When Li_Ca in Ca2B6O11 (space group P21/c) (crystallographic site 4e, x/a = 0.42, y/b = 0.16, z/c = 0.64) is calculated with HSE06 hybrid DFT (remark: further charges may be stable), the (0/-1) thermodynamic transition level above the valence band edge is 0.77 eV and the (0/-1) thermodynamic transition level below the conduction band edge is 6.75 eV.

When As_Ge in Ge7Si25 (space group P1) (1a site (1.0, 0.99, 0.25), most favorable growth conditions for the defect) is calculated with r²SCAN with HSE06 band edges, the formation energy (E_F = E_g/2) is 0.40 eV.